| Formula | Symmetry | System | Method | Average DOS within approximately ±0.2 eV of the Fermi level [states/eV per atom] |
|---|---|---|---|---|
| Fe4 Hf5 Zn1(101) surface | P4/mmm | 12.2 Å film | vdW-DF3-opt1 | 0.824 |